{"formula": "CoPdCu2N", "sg": "P4/mmm", "xc": "MACE-MPA-0 (machine-learned potential)", "C44 [GPa]": 61.86, "polycrystalline Poisson's ratio ν (Hill average)": 0.331, "longitudinal wave velocity of the polycrystalline aggregate [km/s]": 4.892, "shear sound speed (polycrystalline) [km/s]": 2.461, "Debye characteristic temperature from elastic data [K]": 365.6}
{"formula": "Sc3Co2Ga", "sg": "P4/mmm", "xc": "PET-OMat-S (machine-learned potential)", "C44 [GPa]": 56.97, "polycrystalline Poisson's ratio ν (Hill average)": 0.288, "longitudinal wave velocity of the polycrystalline aggregate [km/s]": 5.494, "shear sound speed (polycrystalline) [km/s]": 2.996, "Debye characteristic temperature from elastic data [K]": 390.4}